DFT results

Y6SnSb2Te3 (C2/m) | r2SCAN+rVV10 | Te 5p PDOS at EF (states/eV/Te atom) 0.067
Na4TlCe3S8 (No. 166) | r2SCAN | Tl 6s PDOS at EF (states/eV/Tl atom) 0.68 | Tl 6p PDOS at EF (states/eV/Tl atom) 0.013 | Ce 5d PDOS at EF (states/eV/Ce atom) 0.083 | Ce 4f PDOS at EF (states/eV/Ce atom) 4.58 | S 3p PDOS at EF (states/eV/S atom) 0.11
La3Mg7In2 (R-3m) | r2SCAN | La 5d PDOS at EF (states/eV/La atom) 1.85 | La 4f PDOS at EF (states/eV/La atom) 0.12 | In 5s PDOS at EF (states/eV/In atom) 0.049 | In 5p PDOS at EF (states/eV/In atom) 0.59
Sc2PdGa3 (No. 69) | r2SCAN | Sc 3d PDOS at EF (states/eV/Sc atom) 0.99 | Pd 4d PDOS at EF (states/eV/Pd atom) 0.27 | Ga 4s PDOS at EF (states/eV/Ga atom) 0.017 | Ga 4p PDOS at EF (states/eV/Ga atom) 0.30